* amorphous silicon oxycarbide with 9% C and no H (modelled as Si42C10O64), reaction Si-C + H2 → Si-H + H-C of one molecule with one Si-C bond, lowest found in a search over such bonds: r2SCAN on r2SCAN+rVV10 geometries (remark: the same calculation in r2SCAN+rVV10 missed its lab check on reaction energies; the glass is a bond-switching model) reaction energy (from the free gas and the empty glass, negative if favourable) -1.23 eV
* CHD* on Rh(211), chd: 1,3-cyclohexadiene: RPBE//rev-vdW-DF2 (remark: the same calculation in rev-vdW-DF2 missed its lab check on binding energies) harmonic free energy of adsorption at 10 Pa (200 °C) -0.17 eV, harmonic free energy of adsorption at 10 Pa (300 °C) 0.10 eV, harmonic free energy of adsorption at 10 Pa (400 °C) 0.38 eV
* amorphous Al2O3 with 7.2 OH per nm², bis(tert-butylimido)bis(dimethylamido)molybdenum adsorbed, 2.22 nm² cell, gas at 10 Pa: transition-state theory on ωB97M-V//r2SCAN+rVV10 (remark: not checked against measurements; includes a surface proton's move; one patch of a glass that a learned potential made; the slab has a lower form) log10 of the equilibrium fractional coverage by the intact molecule, ignoring reactions (250 °C) -3.9
* α-cristobalite SiO2(101) with single silanols (one OH per surface Si) at 4.9 per nm², reaction O-Sn(NMe2)3* + H → O-Sn(NMe2)2* + HNMe2 (ligand's removal by a hydrogen atom; following O-H* + Sn(NMe2)4 → O-Sn(NMe2)3* + HNMe2; the grafted Sn is bonded to one O of the surface), A = 1.63 nm² per surface cell: HSE06-D3(BJ)//r2SCAN+rVV10 (remark: not checked against measurements; a barrierless path may exist; a lower path may exist; the surface has already gained unpaired spins) activation barrier (from the adsorbed state) 0.88 eV, overall barrier (largest rise from any state to a later one, desorption included) 0.90 eV